DFT results

Compound; Symmetry; System; Method; Remark; Conduction band minimum below the vacuum level [eV]
Sr3As2; Immm; (010) surface, 8.9 Å film; LDA; -; 2.10
BaSb2Zn2; #164; (11-20) facet, d_slab = 9.1 Å; PBEsol; -; 2.95
InAlBi2; I-42d; (110) surface, 7.0 Å film; HSE06; -; 4.13
Au2BrI; #101; 2D sheet, layer count 4; HISS; doubtful; 2.65
BaCaZnP2; Cmc21; (100) surface, 8.3 Å film; HSE06; -; 2.29
BiCsLiTl; #160; (11-20) facet, d_slab = 7.3 Å; HSE12; -; 2.43
Ca2MgN4W; #31; (010) facet, d_slab = 12.8 Å; SCAN; -; 1.22
BeCdSe2; I-42d; (110) surface, 6.0 Å film; r2SCAN; -; 3.56
CdHg3Te5Zn; #44; (100) facet, d_slab = 9.1 Å; HSE06; -; 3.98
Hg2S3Zn; #36; (100) facet, d_slab = 6.0 Å; r2SCAN; -; 4.10
H2HfTe; #160; (11-20) facet, d_slab = 10.6 Å; LAK; -; 3.65
calcium hydride iodide; #129; 2D sheet, layer count 2; HSE06+D3; -; 2.45
Al2O6W; #162; (11-20) facet, d_slab = 9.5 Å; PBEsol; -; 5.05
ClErO3Se; #62; (010) facet, d_slab = 3.5 Å; HSE06; -; 2.96
Al4AsGaP4; #8; (010) facet, d_slab = 7.8 Å; r2SCAN; -; 4.20
SnPt3S8; -; neutral Sn-on-Pt antisite (site 1 of 2) in a sheet, 36-atom cell; TASK; -; 4.46
ClScSe; #59; 2D sheet, layer count 2; HISS; -; 4.15
magnesium orthogermanate; #70; (001) facet, d_slab = 5.4 Å; HSE06; -; 3.12
In2O3Ti; #62; (100) facet, d_slab = 17.9 Å; vdW-DF-cx; -; 3.11
bismuth pyrotitanate; #12; (110) facet, d_slab = 5.6 Å; PBEsol; -; 4.38
CdSe2Zn; #31; (100) facet, d_slab = 4.1 Å; r2SCAN; -; 3.41
Cd3Se2Te3Zn2; #44; (100) facet, d_slab = 4.3 Å; PBEsol; -; 3.58
F6LiRbRu; #149; (11-20) facet, d_slab = 10.6 Å; r²SCAN+rVV10; -; 5.95
AgSScSe2Sr; #63; (110) facet, d_slab = 7.7 Å; HISS; -; 2.59